First-principles data

[ωB97X-D3(BJ)] gaseous GaBr3(SMe2)⁻, doublet, in loosely held pieces, anion of: tribromo(dimethyl sulfide)gallium: shortest Ga–Br interatomic distance = 2.392 Å, interatomic distance d(Ga-S) = 5.326 Å
[ωB97X-D3(BJ)] gaseous GaBr3⁺, doublet, cation of: gallium tribromide: smallest gallium–bromine internuclear separation (central atom to ligand) = 2.179 Å, longest Ga–Br distance from the central atom to a ligand = 2.303 Å, smallest angle subtended at gallium by two bonded bromine atoms = 80 deg, largest Br–Ga–Br bond angle = 140 deg